compound & system & functional & shortest bond length between an O atom of the adsorbate and an Ti atom of the surface [angstrom] \\
\hline
2,2,6,6-tetramethyl-3,5-heptanedione (enol) adsorbed on bare TiN(100) & coverage 0.56 per nm², intact & rev-vdW-DF2 & 2.02 \\